First-principles data

ordered Cs₀.₂₅Na₀.₇₅I (space group Pm-3m, cubic) by PBEsol (remark: doubtful: the cell and its end members may not have kept one structure) → energy of mixing from NaI and CsI in the Fm-3m structure 108.4 meV/atom
CsNaI2 (space group P4/mmm) by MS2 (remark: doubtful: it includes the strain energy of another functional's geometry) → energy of mixing from NaI and CsI in the Fm-3m structure 129.5 meV/atom